Computed values

According to DFT (PBE), tungstia [Cmcm, No. 63] (strained +4.5% in shear between [001] and [100]) has a mean electron effective mass of 0.37 electron masses. As measured, unstrained WO3 (P21/c) has an electron mass of 0.9 m_e (298 K, approximate value).

At the DFT (PBEsol) level, In6GaAlN8 [P3m1, No. 156] (-4.5% [0001] uniaxial strain) shows an energy relative to the unstrained cell of 18.49 meV/atom and a uniaxial stress, positive in tension of -8.625 GPa.

At the WC level, PdAu [Pm-3m, No. 221] shows a density of states within about 0.2 eV of the Fermi level of 0.663 states/eV per atom.

According to DFT (PBE), Ba2ZrTiO6 [P4mm] (remark: without LO-TO splitting) has a highest zone-center phonon frequency of 726 cm⁻¹.

At the PET-OMat-S (machine-learned potential) level, CdHgZnSe3 [C222, No. 21] shows a shear modulus (Hill average) of 18.20 GPa, a Young's modulus (Hill average) of 48.34 GPa, a highest zone-centre vibration of the computed cell of 192.9 cm⁻¹, an energy relative to the Imm2 order of 0.003 meV/atom, a Poisson's ratio (Hill average) of 0.328 and a longitudinal speed of sound in a polycrystal of 3.417 km/s.

According to PET-MAD-S 1.6 (machine-learned potential), Ta2NbCo9 [P-3m1, No. 164] ((10-10) in-plane biaxial strain of -1%) has a volume of 11.5 Å³ per atom.

According to MACE-MPA-0 (machine-learned potential), NbWHf2O8 [Pm, No. 6] (remark: without LO-TO splitting) has a highest zone-center phonon frequency of 695 cm⁻¹.

At the PET-OMat-S+D3(BJ) (machine-learned potential) level, Sr3NCl3 [Pm-3m, No. 221] shows a lowest optical phonon at the zone centre (negative if imaginary) of -108.5 cm⁻¹.

According to PW91, Cu3In [P-3m1, No. 164] (at p = 2 GPa) (remark: doubtful) has a density of states within about 0.2 eV of the Fermi level of 0.303 states/eV per atom.

At the LDA (VWN) level, CdSnO2 [P4mm, No. 99] (at p = 1.5 GPa) shows a calculated smallest direct gap of 0.940 eV.

According to SevenNet-l3i5 (machine-learned potential), InGa2AlO6 [Cm, No. 8] (remark: without LO-TO splitting) has a highest zone-center phonon frequency of 729 cm⁻¹.

At the r2SCAN+rVV10 level, ZrSiC2 [P6_3mc, No. 186] shows a volume of 13.3 Å³ per atom.